Calculated properties

Mo(CO) adsorbed on the Mo(111) surface was studied in rev-vdW-DF2, where its minimum Mo-Mo bond length between adsorbate and surface equals 2.50 angstrom, its nearest-neighbour C_ads–Mo_surf distance equals 2.26 angstrom, its nearest-neighbour O_ads–Mo_surf distance equals 2.29 angstrom, its intra-adsorbate Mo–C bond length equals 1.97 angstrom and its intra-adsorbate C–O bond length equals 1.26 angstrom.
Within rev-vdW-DF2, MoCl2 adsorbed on Mo/N-terminated β-Mo2N(001) is found to have a minimum Mo-Mo bond length between adsorbate and surface of 2.28 angstrom, a nearest-neighbour Cl_ads–Mo_surf distance of 2.51 angstrom and an intra-adsorbate Mo–Cl bond length of 2.38 angstrom.
MoCl4 adsorbed on the Si-terminated Mo3Si(110) surface was studied in rev-vdW-DF2, where its minimum Mo-Mo bond length between adsorbate and surface equals 2.39 angstrom, its nearest-neighbour Mo_ads–Si_surf distance equals 2.54 angstrom, its nearest-neighbour Cl_ads–Si_surf distance equals 2.36 angstrom, its nearest-neighbour Cl_ads–Mo_surf distance equals 2.57 angstrom and its longest intra-adsorbate Mo-Cl bond length equals 2.52 angstrom.